First-principles data

[SevenNet-0 (machine-learned potential)] ClCuIn2Se3 (P1), neutral chlorine vacancy, pure-element reservoirs, 35-atom supercell: formation energy = 2.4 eV
[WC] AsB3N2 (I-4m2), neutral boron vacancy (next to 4 N), pure-element reservoirs, 30-atom supercell (remark: doubtful: it includes the strain energy of another functional's geometry): formation energy = -0.3 eV
[DFT-HSE06] double perovskite Sr2AlTaO6 (Fm-3m), Hf substituting for Sr, 1 in 8: calculated widest DOS gap near the Fermi level EF = 3.610 eV, calculated HOMO-LUMO energy gap ΔEHL = 1.615 eV
[SG4] Sr4Po3S (Pm-3m) (remark: doubtful: it includes the strain energy of another functional's geometry): formation energy = -1.5 eV atom⁻¹
[DFT-HSE06] Ni2O7PV (Cm): calculated widest DOS gap near the Fermi level EF = 3.746 eV, calculated HOMO-LUMO energy gap ΔEHL = 3.746 eV, highest spin moment of any atom = 1.762 μ_B
[r2SCAN+D3(BJ)] Nb2PtS6 (C2/m), two-dimensional (2D) nanosheet, 1-layer-thick film: electronic density of states near the Fermi level (within about 0.2 eV) = 0.133 states/eV per atom
[DFT-r2SCAN] Ag5Mg4Zr (P4/mmm), (110) slab, 4.5 Å thin film: surface energy = 1.0 J/m2
[DFT-HSE06] Ba3Pt4Sn4 (I-42m), calcium at the barium position, 1-in-9 replacement (remark: doubtful: it includes the strain energy of another functional's geometry): substitutional energy = 0.1 eV
[PBEsol+D3(BJ)] ordered CaMg0.5Zn1.5 (R-3m), cadmium at the zinc position, 1-in-12 replacement: electronic density of states near the Fermi level (within about 0.4 eV) = 0.595 states/eV per atom
[SevenNet-l3i5 (machine-learned potential)] In2SiS3 (P-1), neutral S-on-In antisite (1-fold site), 36-atom cell, from the pure elements (remark: doubtful: it includes the strain energy of another functional's geometry): formation energy = 1.0 eV
[DFT-PBEsol] Bi2S3Sb2Te3, neutral bismuth vacancy in a sheet, 20 atoms per supercell (remark: doubtful): net μ_spin per cell = 0.367 μ_B, highest spin moment of any atom = 0.062 μ_B
[r2SCAN+rVV10] ScIn3GaN5 (Imm2), Ge substituting for In (site 1 of 3), 1 in 15: substitutional energy = -0.1 eV
[DD-RSH-CAM] triclinic BiO4Ta, lanthanum at the tantalum position (site 1 of 2), 1-in-4 replacement: calculated HOMO-LUMO energy gap ΔEHL = 2.914 eV
[r2SCAN+D3(BJ)] Se2Te (C2/m), two-dimensional (2D) nanosheet, 1-layer-thick film: mean nearest-neighbour distance = 2.515 Å, distance between the outermost atomic planes = 1.804 Å, lattice parameter along the a axis = 3.930 Å, cell parameter along the b axis = 5.150 Å
[DFT-HSE06] Mg2Cd4S5Se (Cm), neutral S vacancy (site 3 of 5), 36-atom cell: calculated widest DOS gap near the Fermi level EF = 2.818 eV, calculated HOMO-LUMO energy gap ΔEHL = 2.818 eV
[DFT-HSE06] CuMnPt3 (Cmcm), (010) slab, 9.2 Å thin film (remark: not the ground state): calculated band gap = 0.0 eV
[DFT-PBEsol] Hf3TiC2N2 (C2/m), neutral N interstitial, 48-atom cell, from the pure elements: formation energy = 3.2 eV
[DFT-r2SCAN] Ca3Pd2 (P4/mbm), (101) slab, 14.5 Å thin film: electronic density of states near the Fermi level (within about 0.2 eV) = 0.496 states/eV per atom
[DFT-r2SCAN] Ba2O13Ti6 (C2/m), yttrium at the barium position, 1-in-4 replacement: electronic density of states near the Fermi level (within about 0.4 eV) = 0.318 states/eV per atom
[EV93] FeGeO3 clinopyroxene, (001) slab, 10.0 Å thin film: E_vac − E_CBM = 3.8 eV
[DFT-r2SCAN] C5OZr6 (C2/m): lattice parameter along the a axis = 5.749 Å, cell parameter along the b axis = 9.958 Å, cell length c = 5.749 Å
[PBEsol+DMFT] purple plague (Al2Au) (Fm-3m), molybdenum at the gold position, x_Mo = 6.25%: largest long-lived d-shell local moment in the paramagnetic state = 0.524 μ_B, maximum short-time (τ = 0) d-shell moment = 1.767 μ_B
[PBEsol+D3(BJ)] AuBaGa2Zn (I-4m2), (100) slab, 6.9 Å thin film: electronic density of states near the Fermi level (within about 0.2 eV) = 0.625 states/eV per atom
[DFT-HSE06] NbPdZn2 (P4/mmm), (110) slab, 4.1 Å thin film: calculated band gap = 0.0 eV
[SG4] CuIn4 (P4/nbm): electronic density of states near the Fermi level (within about 0.2 eV) = 0.409 states/eV per atom
[DFT-HSE06] AgCNO (R-3), cobalt at the silver position, 1-in-6 replacement: cell length c = 5.648 Å, average distance from the impurity site to the 2 nearest atoms = 1.988 Å, volume change per atom = -4.888 %
[DFT-HSE06] O3SnSr (C222_1), chlorine at the oxygen position (site 1 of 4), 1-in-24 replacement: calculated widest DOS gap near the Fermi level EF = 2.977 eV, calculated HOMO-LUMO energy gap ΔEHL = 0.000 eV; vs observed: undoped O3SnSr (perovskite, Pnma): optical gap = 4.06 eV
[DFT-PBEsol] Rb4SSe (P4/mmm): formation energy = -1.0 eV atom⁻¹
[PBEsol+D3(BJ)] Cd3SSe3TeZn2 (Cm) (remark: doubtful: it includes the strain energy of another functional's geometry): excess enthalpy over a mechanical mixture of Cm Cd3Zn2Se3Te2 and Cm Cd3Zn2Se3S2 = 7.224 meV atom⁻¹
[DFT-PBEsol] MgAs2O6 (P-31m), neutral O vacancy, 27-atom cell, from the pure elements: formation energy = 3.9 eV
[DFT-PBEsol] VCo9Al2 (P4/mmm): electronic density of states near the Fermi level (within about 0.4 eV) = 1.423 states/eV per atom, highest spin moment of any atom = 1.283 μ_B
[DFT-HSE06] La3NOS2 (C2/m), (100) surface, 7.8 Å film: surface energy = 1.3 J/m2